Calculated properties

otherwise H-covered Si(001)-2×1, with its top layer of Ge, band of the wag of H bonded to B and Ge (mixed with the rock of BH2 bonded to two Ge; twist of BH2 bonded to two Ge; one mode per cell) at the reacting site after the step B2H6(g) → BH3* + BH3(g) (at the two atoms of one dimer (bare Ge and bare Ge)), 2.4 nm² cell; r2SCAN+rVV10 (remark: not checked against measurements; this method's intensities are noisy on Si and Ge, and weak ones by twofold or more; the product may have lower forms); integrated IR absorption intensity per cell, polarised along the surface normal 0.0 km/mol
a-SiO2 terminated by OH at an areal density of 4.1 nm⁻², band of the O-H stretch of hydrogen-bonded OH bonded to Si (the 3rd highest in wavenumber of 3 such; one mode per cell) at the reacting site after the step O-H* + SiMe2(NMe2)2 → O-SiMe(NMe2)2* + CH4, 1.5 nm² cell; rev-vdW-DF2 (remark: not checked against measurements; one small patch, and a learned potential made the glass; the product may have lower forms); integrated IR absorption intensity per cell, polarised along the surface normal 550 km/mol